First-principles data

Calculations on Pb$_{2}$Si (I$\bar{4}$m2) with DFT-PBEsol yield a lowest optical phonon frequency at Γ (imaginary shown as negative) of 11.16 cm-1.

With DFT-PBEsol, we obtain for Cu2TlAlSe4 (I-4) an E$_{f}$ of -0.39 eV per atom.